PBE+U predicts that Co2 O5 Sr3 [#71] has a theoretical gap between filled and empty bands at the mesh's k-points, which can be wider than the band gap (0 if under 0.1 eV) of 1.70 eV.
DFT-r2SCAN gives TlMnW2O8 [P2/c] a theoretical gap between filled and empty bands at the mesh's k-points, which can be wider than the band gap (0 if under 0.1 eV) of 0.00 eV.
DFT-PBE gives Mn4 Si7 Ta4 [#139] a theoretical gap between filled and empty bands at the mesh's k-points, which can be wider than the band gap (0 if under 0.1 eV) of 0.00 eV.
PBE+U gives Mg1 Mn9 O16 Zn2 [#5] a theoretical gap between filled and empty bands at the mesh's k-points, which can be wider than the band gap (0 if under 0.1 eV) of 1.33 eV.
DFT-PBE predicts that Ge1 Lu1 Ni1 [#62] has a theoretical gap between filled and empty bands at the mesh's k-points, which can be wider than the band gap (0 if under 0.1 eV) of 0.00 eV.
DFT-r2SCAN predicts that O4 Sb1 Tl1 V1 [#95] has a theoretical gap between filled and empty bands at the mesh's k-points, which can be wider than the band gap (0 if under 0.1 eV) of 0.00 eV.
DFT-PBE gives ErMnIn3 [P4/mmm] (remark: 4f levels left out) a theoretical gap between filled and empty bands at the mesh's k-points, which can be wider than the band gap (0 if under 0.1 eV) of 0.00 eV.
PBE+U predicts that Cr1 F6 K1 Mn1 [#74] has a theoretical gap between filled and empty bands at the mesh's k-points, which can be wider than the band gap (0 if under 0.1 eV) of 1.79 eV.
PBE+U predicts that Fe2 Gd1 O5 Sr1 [#26] has a theoretical gap between filled and empty bands at the mesh's k-points, which can be wider than the band gap (0 if under 0.1 eV) of 1.43 eV.
DFT-r2SCAN predicts that KFeCrF6 [Imma] has a theoretical gap between filled and empty bands at the mesh's k-points, which can be wider than the band gap (0 if under 0.1 eV) of 0.45 eV.
DFT-PBE predicts that Ni12 P7 Tb2 [#174] (remark: 4f levels left out) has a theoretical gap between filled and empty bands at the mesh's k-points, which can be wider than the band gap (0 if under 0.1 eV) of 0.00 eV.
PBE+U predicts that Fe4 O7 Sr1 Y1 [#5] has a theoretical gap between filled and empty bands at the mesh's k-points, which can be wider than the band gap (0 if under 0.1 eV) of 0.55 eV.
PBE+U predicts that Ba2 F14 Ni3 Sr2 [#189] has a theoretical gap between filled and empty bands at the mesh's k-points, which can be wider than the band gap (0 if under 0.1 eV) of 5.12 eV.
DFT-PBE predicts that TaV3Pd2C [Fd-3m] has a theoretical gap between filled and empty bands at the mesh's k-points, which can be wider than the band gap (0 if under 0.1 eV) of 0.00 eV.
PBE+U predicts that Na4Cu3FeF12 [Amm2] has a theoretical gap between filled and empty bands at the mesh's k-points, which can be wider than the band gap (0 if under 0.1 eV) of 0.00 eV.
DFT-r2SCAN predicts that Mn3Al2VO8 [C2/m] has a theoretical gap between filled and empty bands at the mesh's k-points, which can be wider than the band gap (0 if under 0.1 eV) of 0.00 eV.
DFT-r2SCAN predicts that Ag2Cr2MnO7 [P-421m] has a theoretical gap between filled and empty bands at the mesh's k-points, which can be wider than the band gap (0 if under 0.1 eV) of 0.00 eV.
DFT-r2SCAN gives SrCaMnF6 [Aea2] a theoretical gap between filled and empty bands at the mesh's k-points, which can be wider than the band gap (0 if under 0.1 eV) of 4.28 eV.
DFT-r2SCAN gives BiCoO3 [Pnma] a theoretical gap between filled and empty bands at the mesh's k-points, which can be wider than the band gap (0 if under 0.1 eV) of 0.62 eV.
DFT-r2SCAN predicts that Cs2Ni6O7 [Pnnm] has a theoretical gap between filled and empty bands at the mesh's k-points, which can be wider than the band gap (0 if under 0.1 eV) of 0.64 eV.
PBE+U predicts that ferroåkermanite (Ca2FeSi2O7) has a theoretical gap between filled and empty bands at the mesh's k-points, which can be wider than the band gap (0 if under 0.1 eV) of 2.77 eV.
PBE+U predicts that Ba2 Co1 Dy1 O5 [#4] (remark: 4f levels left out) has a theoretical gap between filled and empty bands at the mesh's k-points, which can be wider than the band gap (0 if under 0.1 eV) of 1.74 eV.
DFT-PBE gives Ga1 Ge4 Ni2 Pr4 [#12] (remark: 4f levels left out) a theoretical gap between filled and empty bands at the mesh's k-points, which can be wider than the band gap (0 if under 0.1 eV) of 0.00 eV.
PBE+U gives Au1 Fe1 Na4 O5 [#63] a theoretical gap between filled and empty bands at the mesh's k-points, which can be wider than the band gap (0 if under 0.1 eV) of 1.97 eV.
DFT-r2SCAN gives Cr2 Mn2 O9 Ta2 [#15] a theoretical gap between filled and empty bands at the mesh's k-points, which can be wider than the band gap (0 if under 0.1 eV) of 0.47 eV.
PBE+U predicts that Cd1 Cu3 Eu1 Ni2 [#62] has a theoretical gap between filled and empty bands at the mesh's k-points, which can be wider than the band gap (0 if under 0.1 eV) of 0.00 eV.
DFT-r2SCAN predicts that Cu2 Ni2 O3 [#70] has a theoretical gap between filled and empty bands at the mesh's k-points, which can be wider than the band gap (0 if under 0.1 eV) of 0.00 eV.
DFT-r2SCAN gives Ag1 F6 Ni1 V1 [#150] a theoretical gap between filled and empty bands at the mesh's k-points, which can be wider than the band gap (0 if under 0.1 eV) of 1.12 eV.
DFT-r2SCAN predicts that Ca2 Fe1 O4 Rb2 [#12] has a theoretical gap between filled and empty bands at the mesh's k-points, which can be wider than the band gap (0 if under 0.1 eV) of 1.28 eV.
PBE+U gives Bi1 Gd2 Pd2 [#127] a theoretical gap between filled and empty bands at the mesh's k-points, which can be wider than the band gap (0 if under 0.1 eV) of 0.00 eV.
DFT-r2SCAN gives Mn1 O4 Se1 [#62] a theoretical gap between filled and empty bands at the mesh's k-points, which can be wider than the band gap (0 if under 0.1 eV) of 1.53 eV.
DFT-PBE predicts that Ge1 Ni2 Y1 [#62] has a theoretical gap between filled and empty bands at the mesh's k-points, which can be wider than the band gap (0 if under 0.1 eV) of 0.00 eV.